Calculated properties

r2SCAN+rVV10 gives Ba₅OS₄ in I4, no. 79 a mean Bader charge (Ba) of 1.46 e, a mean Bader charge (O) of -1.48 e and a mean Bader charge (S) of -1.45 e.
DFT-r2SCAN gives CeTcAsN in P4/nmm a plasma frequency of 2.55 eV, a rms Fermi velocity of 3.65 ×10⁵ m/s, a resistivity times mean free path of 30.4 ×10⁻¹⁶ Ω m², a lowest plasma frequency of 0.52 eV, a highest plasma frequency of 3.10 eV and a resistivity times mean free path along best axis of 20.7 ×10⁻¹⁶ Ω m².
r2SCAN+U gives OsCuYb₂O₆ in C2/m, no. 12 a resistivity times mean free path along worst axis of 118 ×10⁻¹⁶ Ω m².
r2SCAN+U+rVV10 predicts that KCaFeBr5 in C2/c has a mean Bader basin volume (K) of 23.2 Å³, a mean Bader basin volume (Ca) of 13.7 Å³, a mean Bader basin volume (Fe) of 14.8 Å³ and a mean Bader basin volume (Br) of 42.4 Å³.
DFT-r2SCAN predicts that Sn₂In₃IrLa₃ in P6̄2m, no. 189 has a mean interband ε2 from 800 to 2500 nm of 19.
DFT-r2SCAN gives BiNiAs in Pmn2₁, no. 31 a quadrupole coupling size (Bi) of 233 MHz, a highest NQR line (Bi) of 37.9 MHz, a field gradient Vzz (As) of 9.97 ×10²¹ V/m², a field gradient's asymmetry (As) of 0.07, a quadrupole coupling size (As) of 75.0 MHz and a highest NQR line (As) of 37.5 MHz.
DFT-r2SCAN predicts that RbLaN₄H₈ in C2/c, no. 15 has an energy above hull of 0.0 meV/atom, a cohesive energy of 3.61 eV/atom and a density of 2.67 g/cm³.
DFT-r2SCAN gives Fe₂Y₃ in P4/mbm, no. 127 a states at the Fermi level of 1.04 per eV per atom.
DFT-r2SCAN predicts that Pt₇Rh₄Ta in P1̄, no. 2 has a field gradient Vzz (Ta) of 5.28 ×10²¹ V/m², a field gradient's asymmetry (Ta) of 0.06, a quadrupole coupling size (Ta) of 405 MHz and a highest NQR line (Ta) of 86.7 MHz.
DFT-r2SCAN predicts that G-phase Co₁₆Hf₆Si₇ has a bulk modulus of 207 GPa.
In the lab, FeF3 (rhombohedral, R-3c) shows a refractive index of 1.54 (single crystal, at 525 nm). r2SCAN+U+rVV10 shifted to the HSE06 gap gives FeF₃ in R3̄, no. 148 a refractive index at long wavelengths of 1.55, an electronic permittivity of 2.39, a refractive index at 589 nm of 1.57, a birefringence at long wavelengths of 0.073, a birefringence at 589 nm of 0.079 and a Abbe number of 36.
DFT-r2SCAN predicts that ordered CuTe₀.₅Se₀.₅ in R3m, no. 160 has an energy of formation of -0.1 eV per atom.
r2SCAN+rVV10 predicts that PaNiKTe₃ in P2₁/m, no. 11 has a nearest neighbours (Ni–Te) of 2.53 Å, a nearest neighbours (Pa–Te) of 2.92 Å and a nearest neighbours (K–Te) of 3.49 Å.
DFT-r2SCAN gives ZnRh₂Ni₅ in Fmmm, no. 69 an energy of formation of -0.1 eV per atom.
r2SCAN+rVV10 gives URb₆S₆ in R3̄, no. 148 a mean Bader basin volume (Rb) of 26.5 Å³, a mean Bader basin volume (U) of 17.8 Å³ and a mean Bader basin volume (S) of 34.7 Å³.
r2SCAN+rVV10 predicts that HoLa₂Tl₃Te₆ in C2/m, no. 12 has a nearest neighbours (Ho–Te) of 3.08 Å, a nearest neighbours (La–Te) of 3.21 Å and a nearest neighbours (Tl–Te) of 3.42 Å.